Simulation summary

Calculations on Zn4Te3Se in #215 with rev-vdW-DF2 (remark: doubtful: it includes the strain energy of another functional's geometry) yield an enthalpy of mixing ΔH_mix from the F-43m end members ZnTe and ZnSe of 18.41 meV/atom.

With DFT-LDA, we obtain for Zn2TeSe in #115 (remark: doubtful: it includes the strain energy of another functional's geometry) an enthalpy of mixing ΔH_mix from the F-43m end members ZnTe and ZnSe of 23.66 meV/atom.